| Compound | System | Theory | Net p spin on the atom (in its PAW sphere) [electrons] |
|---|---|---|---|
| monoclinic HfO₂ | niobium–tin defect pair (Nb_Hf–Sn_Hf), charge 0, spin 1/2, about C1 symmetry, nucleus: O with 3 Hf at 2.14 to 2.25 Å and 1 Sn at 2.21 Å, 4.0 Å from the atom with the most spin | HSE06 | 0.003 |